compound  symmetry  system  functional  remark  result
MgZn₃O₄  Amm2, orthorhombic  (0 1 0) surface, slab thickness = 11.9 Å  PBE+D3(BJ)  -  ionization energy 5.90 eV
GeBiTe2  R-3m  neutral Bi vacancy, 28-atom cell, from the pure elements  PBE  doubtful: it includes the strain energy of another functional's geometry  formation enthalpy -1.00 eV
D022 TiAl3  I4/mmm  (100) surface, 3.8 Å film  PBE  -  E_vac − E_F 4.24 eV
Si₂GeO₆  C222, orthorhombic  -  r2SCAN  doubtful: it includes the strain energy of another functional's geometry  enthalpy of mixing ΔH_mix from the P6222 end members SiO₂ and GeO₂ 3.619 meV per atom